Simulation summary

| Formula | Space group | System | Functional | Remark | Result |
|---|---|---|---|---|---|
| (110) NiPtV surface | Imm2 | 4.3 Å thick | DFT-PBE | - | mean distance to the nearest neighbour 2.427 Å; distance between the film's outermost nuclei 2.176 Å; shortest distance between two atoms 2.384 Å |
| Ti2Sn2S7Se | Cm | sheet, 1 layer | PBE+D3(BJ) | - | work function 6.08 eV |
| As2In4PSb | I-4 | - | PBE+D3(BJ) | - | highest zone-centre vibration of the computed cell 293.7 cm⁻¹; energy of mixing from In4P3Sb and In4As3Sb in the I-42m structure 3.410 meV/atom |
| (100) BaCsI3 surface | Pnma | 9.1 Å thick | PBEsol+D3(BJ) | doubtful: it includes the strain energy of another functional's geometry | surface energy 0.25 J/m² |